DFT results

Within r2SCAN meta-GGA, rhombohedral RhZr3S6 in R-3 is found to have a G of 47.3 GPa, a modulus of elasticity of 117 GPa, a Poisson's coefficient ν of 0.24, a D_calc of 4.76 g/cc, a B of 73.5 GPa and a universal anisotropy factor AU of 0.13. Within r2SCAN+rVV10, tetragonal Sr2Y4Sb3N2 in I4/mmm is found to have an absorption cross section per unit volume of a small sphere in water from 400 to 700 nm of 8.7 μm²/μm³ and an absorption cross section per unit volume of a small sphere in water from 700 to 1350 nm of 4.3 μm²/μm³. ScMgAg4 in C2/m was studied in r2SCAN meta-GGA, where its per-atom electron population of the occupied Sc(3d) states equals 1.9, its DOS-weighted average of E − EF over occupied Sc 3d states equals -1.88 eV, its per-atom electron population of the occupied Ag(4d) states equals 9.8 and its DOS-weighted average of E − EF over occupied Ag 4d states equals -5.12 eV. tetragonal WCr2Ga in P4/mmm was studied in r2SCAN meta-GGA, where its volume per atom equals 14 Å3/atom. orthorhombic ZnSeO3 (zinc selenite) in Pbca was studied in r2SCAN meta-GGA, where its valence-band separation Ev1 − Ev2 equals 0.00 eV. rhombohedral Na4Tl3InO8 in R-3m was studied in r2SCAN meta-GGA, where its per-atom electron population of the occupied In(5p) states equals 0.8, its normalized first moment of the occupied In 5p projected density of states about the VBM equals -2.57 eV, its per-atom electron population of the occupied O(2p) states equals 5.0 and its normalized first moment of the occupied O 2p projected density of states about the VBM equals -1.59 eV. Ba5(AsO4)2(SO4)S in Pm was studied in r2SCAN meta-GGA, where its B/G equals 2.02, its longitudinal sound velocity equals 4.42 km/s, its shear-wave speed cs equals 2.41 km/s, its average speed of sound equals 2.69 km/s, its TD equals 307 K and its κ_min equals 0.75 W m-1 K-1. Rh4CuGa3 in R-3m was studied in r2SCAN meta-GGA, where its shortest Rh–Ga bond length equals 2.53 angstrom and its shortest Rh–Cu bond length equals 2.60 angstrom. tetragonal Ti3VRh12 in P4/mmm was studied in r2SCAN meta-GGA, where its g(EF) equals 0.68 per eV per atom. Within r2SCAN meta-GGA, orthorhombic ScZrNiRu in Pmmm is found to have an elastic constant C11 of 255 GPa, an elastic constant C12 of 108 GPa, an elastic constant C13 of 102 GPa, an elastic constant C22 of 247 GPa, an elastic constant C23 of 111 GPa and an elastic constant C33 of 228 GPa. Within r2SCAN meta-GGA, tetragonal Y2Ni3IrSi4 in P-4m2 (remark: metallic, and in good metals electrons carry most of the heat) is found to have a B/G of 1.87, a longitudinal sound velocity of 6.15 km/s, a shear-wave speed cs of 3.44 km/s, an average speed of sound of 3.83 km/s, a TD of 462 K and a κ_min of 1.2 W m-1 K-1. Within r2SCAN meta-GGA, monoclinic Ca2Pt2Ga in C2/c is found to have a magnitude of the Ga quadrupole coupling constant of 22.0 MHz and a highest nuclear quadrupole resonance frequency of gallium of 11.2 MHz.